1. the reaction HCOOH* → CHOH* + O* on Mo(110) precovered with 8.9 Cl per nm², 1.12 nm² cell: RPBE//rev-vdW-DF2 (remark: the layer rearranges into a higher form than its reference, and a lower one may exist; it binds differently on the clean surface) energy of the transition state less that on the clean surface, both relative to the gas 1.98 eV